First-principles data

Task: estimate the r²SCAN+U result for CoMnF6 [No. 2].
Answer: largest atomic magnetic moment 3.32 Bohr magnetons, saturation magnetic polarisation Js 0.27 T and lowest energy among non-FM spin configurations, referenced to FM -58 meV per magnetic atom

Task: estimate the DFT (PBEsol) result for BaNiSi2O6 [No. 139].
Answer: cell volume per atom 13.4 Å³/atom